Computed values

crystal & system & method & remark & shortest lanthanum–fluorine distance [Å] & average change in host bond vectors far from the dopant sites [Å] \\
\hline
vacuum-separated ZrO2 (001) slab containing 6 cation planes and constructed from the non-centrosymmetric orthorhombic structure (space group Pca2_1) & P along c, 1×2 supercell, 2 × (OH⁻ on the P+ face, H⁺ on the P− face), 1 La_Zr and 1 F_O per 53 Å² cell, dopants in the surface cation layer of the P− face & r²SCAN+rVV10 & not checked against measurements & 2.87 & 0.01 \\